With DFT-r2SCAN, we obtain for a nickel vacancy next to titanium in an interstitial position in Al3Ni2 (P-3m1) (in a hole beside the vacant site) a relaxation volume in a 180-site supercell of 8.9 Å³, a separation between the defect atom and its nearest Al neighbour of 2.58 angstrom, a distance from the Ti defect atom to the center of the vacant site of 2.98 angstrom and a Q_Bader(Ti), defect atom of 0.99 e.
Calculations on an oxygen vacancy next to a titanium-for-hafnium substitution in monoclinic hafnium(IV) oxide (energetically preferred configuration in each charge state) with DD-r²SCAN (remark: not checked against measurements) yield an Ω_rel at q = 0 of -3.2 Å³.
With DFT-PBEsol, we obtain for a zinc vacancy next to a copper-for-zinc substitution in zinc blende ZnS (lowest-energy state along the hop path) (remark: not checked against measurements) a relaxation volume for q = -2, E_F at the VBM of -13.7 Å³ and a relaxation volume for q = -2, E_F at the CBM of -31.2 Å³.
With DFT-r2SCAN, we obtain for Sn on Ga's site next to Zn on Ga's site in beta-Ga2O3 (C2/m) (in its lowest form at each charge) (remark: not checked against measurements) an Ω_rel at q = 0 of 9.7 Å³, a slope of the defect formation energy versus biaxial strain in the (001) plane (tensile positive) for charge state 0 of -154 meV/% and a strain derivative of the defect formation energy under uniaxial tension along [100], charge state 0 of -32 meV/%.
Calculations on interstitial Sn in MgO (Fm-3m) (in the lowest form on its migration path) with DFT-HSE06 (remark: not checked against measurements) yield a relaxation volume for q = +2, E_F at the VBM of 38.6 Å³ and a relaxation volume for q = +2, E_F at the CBM of 59.3 Å³.
Calculations on the bound C–vacancy pair, with the vacancy on the B site, in TiB2 (titanium diboride) (P6/mmm) (C adjacent to 3 B) with DFT-r2SCAN (remark: rough, from a coarse k-mesh) yield a V_rel of -2.2 Å³.
With DFT-r2SCAN, we obtain for a phosphorus-for-silicon substitution next to a nitrogen-for-oxygen substitution in zircon-type hafnium(IV) silicate (energetically preferred configuration in each charge state) (remark: not checked against measurements) a relaxation volume for q = -2, E_F at the VBM of 8.3 Å³, a relaxation volume for q = -2, E_F at the CBM of 0.3 Å³, a rate of change of the formation energy with equibiaxial tensile strain in (001), charge -2, Fermi level at the top of the valence band of -46 meV/%, a rate of change of the formation energy with uniaxial-stress tensile strain along [100], q = -2, Fermi energy at the valence band edge, lowest value over orientations of -25 meV/% and a max. dE_f/dε over orientations (uniaxial stress ∥ [100], tensile ε > 0, q = -2, E_F = E_VBM) of -19 meV/%.
Calculations on P on Si's site next to Y on Zr's site in ZrSiO4 (I41/amd) (in its lowest form at each charge) with DFT-HSE06 (remark: not checked against measurements) yield an Ω_rel at q = 0 of 6.5 Å³, a slope of the defect formation energy versus biaxial strain in the (001) plane (tensile positive) for charge state 0 of -165 meV/% and a strain derivative of the defect formation energy under uniaxial tension along [100], charge state 0 of -79 meV/%.